DFT results

formula & symmetry & case & method & remark & result \\
\hline
amorphous HfO$_2$ film surface with an areal OH density of 6.7/nm² & - & reaction O-H* + Hf(MeCp)2Me2 → O-Hf(MeCp)2Me* + CH4 (Hf(MeCp)2Me2 = dimethylbis(methylcyclopentadienyl)hafnium) at a full inhibitor layer of acetic acid (bound by AcOH + OH* → C2H3O2* + H2O; 6.7 per nm²), less one molecule per cell,, 10 Pa gas pressure, 1.19 nm² cell & transition-state theory on optB88-vdW//r2SCAN+rVV10 & not checked against measurements; a surface atom is drawn up, over an unknown barrier; an unconfirmed saddle; one patch of a glass that a learned potential made; with estimated vibrations & activation energy of the reaction from the adsorbed state, from the local Arrhenius slope at 250 °C 1.34 eV; log10[k(250 °C)/s⁻¹] for the adsorbed precursor state reacting -0.5; base-10 logarithm of the reverse rate coefficient in s⁻¹ at 250 °C -11.5; log10 of the reactive sticking probability at 250 °C -9.9 \\
monolayer GaSe-type AlS on a polar monolayer of CuInP2S6 & - & √3×√3 on 1×1 cells, rotated by 30°, the polar layer strained to fit, the polar layer's dipole towards GaSe-type AlS, which lies on its side with the Cu & rev-vdW-DF2 with spin-orbit coupling & not checked against measurements & valence band maximum relative to the vacuum above (at Γ in the supercell's folded zone) -6.009 eV; layer 1 character of the valence-band maximum (bottom layer = 1) 100 %; layer 2 character of the valence-band maximum (bottom layer = 1) 0.00 %; E$_{CBM}$ − E$_{vac}$ (top-side vacuum, Γ of the supercell BZ) -4.429 eV; CBM weight on layer 1 from the bottom 97 %; CBM weight on layer 2 from the bottom 3 % \\
bixbyite In2O3 & Ia-3 & Mg on In's site next to Si on In's site, charge 0, on the In site with 6 O at 2.13 to 2.23 Å & r2SCAN & - & O QTAIM charge (single atom, 3.6 Å from the defect centre, lower-valued of 2 site types there) -1.50 e; Bader charge of one O atom 3.6 Å from the defect center (higher value of the 2 types at that distance) -1.27 e; net Bader charge of one oxygen atom located 3.7 Å from the centre of the defect -1.33 e; net Bader charge of one indium atom located 3.8 Å from the centre of the defect 1.92 e; net Bader charge of one oxygen atom located 4.0 Å from the centre of the defect -1.34 e; net Bader charge of one indium atom located 4.4 Å from the centre of the defect 1.92 e \\
amorphous form of InGaZnO$_4$ & - & O atom (bonded to 1 In, 2 Ga and 1 Zn; 2.68 Å from the defect) at an O vacancy holding two H (charge 0; as two H on metals; the missing O was bonded to 2 Ga and 1 Zn; nearest metals Ga at 1.9 Å, Zn at 2.1 Å, Ga at 2.5 Å, Ga at 3.1 Å and Zn at 3.4 Å) & HSE06 on r2SCAN geometries & such values missed their lab check; a learned potential made the glass & ¹⁷O quadrupole coupling C_Q (eQV_zz/h) 3.16 MHz \\
transition state of the gas-phase silylation RhCp(CO)2 + SiH4 → Rh(SiH3)(CO)2 + CpH & - & elementary reaction 2 of 2 in the spin-singlet route & ωB97X-D3(BJ) & - & Rh–C distance (bond broken in the reaction) 2.32 Å; MBO(Rh–C) for the bond broken during the reaction 1.01; H–Si distance (bond broken in the reaction) 3.22 Å; MBO(H–Si) for the bond broken during the reaction 0.00; d(Rh–Si) for the bond formed by the reaction 2.37 Å; MBO(Rh–Si) for the bond formed during the reaction 0.82 \\
regular Si-O bond near the interface of SiO2 on Si(001) & - & 0.7 Å into the amorphous SiO2 from interface 1, total charge 0, reaction: among the atoms of Si-O + H2, a step that breaks H-H and forms Si-H and O-H & r2SCAN+rVV10 & one path at one site in one model; a more direct path may be much lower; not checked against measurements & saddle-point energy relative to the neutral site and H$_2$ at infinite separation 2.45 eV \\
gaseous Mo(NtBu)Me⁻ & - & triplet, anion of: (tert-butylimido)(methyl)molybdenum & r2SCAN-D4//ωB97X-D3(BJ) & - & E$_{elec}$(S = 2) − E$_{elec}$(S = 1) 0.07 eV \\
gaseous Ru(O2CH)⁻ & - & quintet, anion of: (formato)ruthenium & r2SCAN-D4//ωB97X-D3(BJ) & the triplet is spin-contaminated, so the true gap may differ much & electronic energy difference (triplet minus quintet) 0.44 eV \\